DFT results

crystal & space group & system & functional & remark & result \\
\hline
wurtzite GaN & P63mc & complex formed by a H interstitial and a F interstitial, spin-polarized, total moment 1 μB at charge state +1 and 0 μB at charge state 0, not the lowest-energy structure but a metastable one at charge state 0 & r2SCAN & the same atoms are lower as another defect; one charge would lose its carrier to a band; from an extrapolated curve; such values missed their lab check & relaxation energy (charge +1, from the geometry of charge 0) 1.30 eV; Huang Rhys factor (charge +1, from the geometry of charge 0) 34 \\
β phase of the clean GaAs(001)-c(4×4) surface & - & neutral Se atom on As's site, A = 1.28 nm² per surface cell & rev-vdW-DF2//r2SCAN+rVV10 & r2SCAN+rVV10 missed its lab check; may include the trapping of the dopant's carrier; the dopant has lost some of that site's bonds & segregation energy from the eighth atomic layer to the second atomic layer (a fourfold site next to two anions) (negative if favourable) -0.06 eV; segregation energy from the eighth atomic layer to the second atomic layer (a threefold site next to one anion) (negative if favourable) -0.55 eV \\